Computed values

Compound	Space group	Theory	Volume [Å³ per atom]
Ir₂Ni₃	I4/mmm	GGA-PBEsol	12.0